We ran PBEsol on a neutral In vacancy defect (site 1 of 4) in AlIn2AsSb2 (space group Pm) (pure-element reservoirs, 24-atom supercell) (remark: doubtful) and found that its formation enthalpy is 1.8 eV.
When a neutral P vacancy defect in Rh5Sc2P2 (space group P4/mmm) (pure-element reservoirs, 36-atom supercell) is calculated with HSE06 (remark: doubtful: it includes the strain energy of another functional's geometry), the formation enthalpy is 4.1 eV.
When a neutral Au-on-Ru antisite in ZrRuAu2 (space group P4/mmm) (32-atom cell, from the pure elements) is calculated with r2SCAN, the formation enthalpy is 1.2 eV.
We ran r2SCAN on a neutral Zn vacancy (site 1 of 3) in 6H-ZnS (space group P63mc) (36-atom cell, Zn-rich) and found that its formation enthalpy is 4.6 eV.
We ran r2SCAN on neutral antisite Co on the Si sublattice (site 4 of 4) in NiCo3Si8 (space group C2/m) (pure-element reservoirs, 36-atom supercell) (remark: doubtful: it includes the strain energy of another functional's geometry) and found that its formation enthalpy is 1.2 eV.
When neutral antisite Al on the Au sublattice in Al2AuZr (space group P4/mmm) (pure-element reservoirs, 32-atom supercell) is calculated with rMS-RPBEl (remark: doubtful: it includes the strain energy of another functional's geometry), the formation enthalpy is 0.2 eV.
We ran r2SCAN+D3(BJ) on a neutral Sc interstitial in Hf3ScTe8 (space group C2/m) (pure-element reservoirs, 24-atom supercell) and found that its formation enthalpy is -2.8 eV.
We ran PBEsol on a neutral N vacancy defect (next to 5 Ti and 1 Zr) in Ti3ZrN2 (space group Amm2) (pure-element reservoirs, 24-atom supercell) and found that its formation enthalpy is 4.6 eV.
We ran MACE-MPA-0 (machine-learned potential) on a neutral Bi-on-Ta antisite in Ba2BiTaO6 (space group R-3) (40-atom cell, from the pure elements) and found that its formation enthalpy is 7.3 eV.
We ran HSE06 on neutral antisite Y on the In sublattice in In3Pd2Y3 (space group P31m) (pure-element reservoirs, 24-atom supercell) (remark: doubtful: it includes the strain energy of another functional's geometry) and found that its formation enthalpy is 0.9 eV.
We ran MS-B86bl on a neutral S interstitial in ZnCd4SSe4 (space group R3m) (pure-element reservoirs, 30-atom supercell) (remark: doubtful: it includes the strain energy of another functional's geometry) and found that its formation enthalpy is 1.7 eV.
When a neutral Si vacancy defect (site 1 of 4) in SiSn (space group P3m1) (32-atom supercell, Sn-rich conditions) is calculated with PBEsol, the formation enthalpy is 1.5 eV.
When a neutral N interstitial defect in vanadium diselenide (space group P63/mmc) (36-atom supercell, V-rich conditions) is calculated with rVV10, the formation enthalpy is 1.4 eV.
We ran HSE06 on a neutral Y vacancy defect in CoYSi (space group P4/nmm) (pure-element reservoirs, 24-atom supercell) (remark: doubtful: it includes the strain energy of another functional's geometry) and found that its formation enthalpy is 3.5 eV.
When a neutral N vacancy defect (next to 3 Al, 2 Ga and 1 In) in Al2GaInN4 (space group C2/m) (pure-element reservoirs, 32-atom supercell) is calculated with SCAN+rVV10 (remark: doubtful: it includes the strain energy of another functional's geometry), the formation enthalpy is 3.9 eV.
We ran MACE-MPA-0 (machine-learned potential) on a neutral O vacancy defect (next to 2 Mg and 2 Ti) in magnesium metatitanate (space group P-1) (pure-element reservoirs, 30-atom supercell) and found that its formation enthalpy is 6.1 eV.
When a neutral Te vacancy defect in La2PTe (space group R-3m) (pure-element reservoirs, 28-atom supercell) is calculated with HSE06 (remark: doubtful: it includes the strain energy of another functional's geometry), the formation enthalpy is 4.3 eV.
When neutral antisite Ni on the Al sublattice (next to 9 Al and 3 Ni) in Al2CuNi (space group Cm) (pure-element reservoirs, 36-atom supercell) is calculated with optB86b-vdW (remark: doubtful: it includes the strain energy of another functional's geometry), the formation enthalpy is -0.5 eV.
When a neutral Cu interstitial in CuAu2RhBa8 (space group P2/m) (pure-element reservoirs, 24-atom supercell) is calculated with PET-OMat-S (machine-learned potential), the formation enthalpy is 0.4 eV.
When a neutral Pd vacancy defect (site 3 of 3) in Pd3Fe (space group I4/mmm) (32-atom supercell, Pd-rich conditions) is calculated with r2SCAN, the formation enthalpy is 1.4 eV.
When neutral antisite Fe on the Al sublattice in Al2PdFe2B2 (space group Cmmm) (pure-element reservoirs, 35-atom supercell) is calculated with r2SCAN (remark: doubtful: it includes the strain energy of another functional's geometry), the formation enthalpy is 0.9 eV.
When a neutral Mo vacancy defect in Rh2MoZr3 (space group P4/mmm) (pure-element reservoirs, 24-atom supercell) is calculated with HSE06 (remark: doubtful: it includes the strain energy of another functional's geometry), the formation enthalpy is 1.6 eV.
We ran PBEsol on neutral antisite La on the Tl sublattice (next to 8 La and 2 Tl) in Tl3La5 (space group C2/c) (32-atom supercell, Tl-rich conditions) and found that its formation enthalpy is 1.6 eV.
When a neutral As vacancy defect (next to 6 Ca and 3 Cu) in CuCaAs (space group P31m) (pure-element reservoirs, 27-atom supercell) is calculated with OFR2 (remark: doubtful: it includes the strain energy of another functional's geometry), the formation enthalpy is 3.6 eV.
We ran PET-OMAD-S (machine-learned potential) on a neutral Au vacancy defect (12-fold site) in Bi2Au3Mg8 (space group Cmmm) (pure-element reservoirs, 26-atom supercell) and found that its formation enthalpy is 1.2 eV.
We ran PET-MAD-S 1.6 (machine-learned potential) on neutral antisite Zr on the Ir sublattice in IrMoNbZr (space group F-43m) (pure-element reservoirs, 32-atom supercell) and found that its formation enthalpy is 2.3 eV.
When a neutral Ne interstitial in In2STe2 (space group Fdd2) (30-atom cell, from the pure elements) is calculated with LDA (remark: doubtful: it includes the strain energy of another functional's geometry), the formation enthalpy is 0.0 eV.
We ran HSE06 on a neutral Sc vacancy (next to 3 As and 3 Te) in Sc8As3Te4S (space group R-3m) (32-atom cell, from the pure elements) (remark: doubtful: it includes the strain energy of another functional's geometry) and found that its formation enthalpy is 2.0 eV.
When a neutral Sb interstitial in HfZr3Sb2As2 (space group P3m1) (32-atom cell, from the pure elements) is calculated with r2SCAN+rVV10, the formation enthalpy is 4.5 eV.
When a neutral Sc vacancy defect in In4ScY2La (space group R-3m) (pure-element reservoirs, 32-atom supercell) is calculated with r2SCAN, the formation enthalpy is 1.2 eV.
When neutral antisite As on the Mn sublattice in MnZnAsO (space group P4/nmm) (pure-element reservoirs, 32-atom supercell) is calculated with r2SCAN, the formation enthalpy is 3.3 eV.
We ran PBEsol on a neutral Si vacancy defect (site 1 of 2) in TiW2Si2C5 (space group P3m1) (pure-element reservoirs, 40-atom supercell) and found that its formation enthalpy is 4.9 eV.